Calculated properties

scalar-relativistic ωB97M-V run on Si + V system (two neutral atoms in free space), lowest electronic state found, relative to the separated-atom limit (remark: not checked against measurements) finished: interaction energy (1 Å apart) = 65.89 eV, interaction energy (1.1 Å apart) = 40.56 eV, interaction energy (1.2 Å apart) = 25.38 eV, interaction energy (1.3 Å apart) = 16.02 eV, interaction energy (1.4 Å apart) = 9.776 eV, interaction energy (1.5 Å apart) = 5.645 eV
RPBE//r2SCAN+rVV10 run on disordered RuO2 layer on Ru(0001), with 3.8 OH per nm² (a model of ruthenium's native oxide), reaction OH* + Hacac → acac* + H2O (Hacac = acetylacetone (enol)), 1.57 nm² cell (remark: not checked against measurements; its electronic state is in doubt; one patch of a glass that a learned potential made) finished: reaction energy (from the separated reactants to the adsorbed products) = 1.18 eV, reaction energy (from the separated reactants to the separated products) = 0.98 eV, desorption energy of the gaseous product = -0.20 eV
RPBE//rev-vdW-DF2 run on Ru(CH3)(CO)2(ads) → Ru(CH3)(CO)(ads) + CO(ads) on Ru(0001) (remark: this method puts whole depositions too far uphill) finished: reaction energy (each species adsorbed separately) = -0.58 eV
rev-vdW-DF2//r2SCAN+rVV10 run on amorphous Ta2O5 with 4.7 OH per nm², carrying the product of O-H* + Ru(EtCp)2 → O-Ru(EtCp)* + EtCpH, reaction Ru(EtCp)* + H2 → RuH* + EtCpH, 1.27 nm² cell (remark: not checked against measurements; one patch of a glass that a learned potential made; other bonds change too; the slab has a lower form) finished: reaction energy (from the separated reactants to the adsorbed products) = 0.25 eV
hybrid DFT (HSE06) run on O-vacancy defect in an a-In-Ga-O film composition of In:Ga = 1:5 (atomic), sample #7 (180 atoms), Fermi level at the CBM, relative to ½O2 (remark: a learned potential made the glass; not checked against measurements) finished: lowest formation energy plus long-range migration barrier (charge +2) = 4.21 eV
LAK + Boltzmann transport with a constant relaxation time run on Al3Pt5 [Pbam], r2SCAN cell and atomic positions, with b > a > c (remark: the same calculation in r2SCAN missed its lab check on Hall coefficients for a constant mean free path) finished: ordinary weak-field Hall coefficient at 295 K (negative if electron-like) (field along a) = -7.51 ×10⁻¹⁰ m³/C, ordinary weak-field Hall coefficient at 295 K (negative if electron-like) (field along b) = -2.17 ×10⁻¹⁰ m³/C, ordinary weak-field Hall coefficient at 295 K (negative if electron-like) (field along c) = -2.04 ×10⁻¹⁰ m³/C, ordinary weak-field Hall coefficient at 295 K (negative if electron-like) (averaged over directions) = -3.90 ×10⁻¹⁰ m³/C
r2SCAN on r2SCAN+rVV10 geometries run on bare RuAl(110) surface, F atom (bonded to Si) of intact adsorbed SiF4, adsorbate coverage of 1.00 per nm² (remark: partly dissociated, with a bond stretched by over 18%; at best metastable, as a reacted form is lower) finished: Bader charge of F (ground state) = -0.83 e, Bader charge of F (with the core hole, counting its charge) = -0.04 e, adsorbate's gain of Bader electrons with the core hole (which overstates the charge transfer) = 0.63
r2SCAN+rVV10 run on amorphous HfO2 with 6.7 F per nm², band of the antisymmetric Hf-F stretch of F bonded to two Hf (mixed with the skeletal bend at Hf bonded to five F and O; one mode per cell), 1.2 nm² cell (remark: such values missed their lab check in r2SCAN+rVV10; one small patch, and a learned potential made the glass) finished: harmonic wavenumber = 390 cm-1